Calculated properties

| crystal | symmetry | method | result |
|---|---|---|---|
| ScZrCo4 | F-43m | PET-OMat-S (machine-learned potential) | bulk modulus K 136 GPa |
| MgAsSe2Br | C2/m | PET-OMat-S (machine-learned potential) | G_VRH 12.98 GPa; isotropic Young's modulus in the Voigt–Reuss–Hill (VRH) scheme 31.77 GPa; Poisson's ratio ν_H in the Hill approximation 0.224; polycrystalline P-wave velocity 2.934 km s⁻¹; transverse elastic wave velocity in the polycrystal 1.749 km s⁻¹; Debye temperature from elastic constants 193.6 K |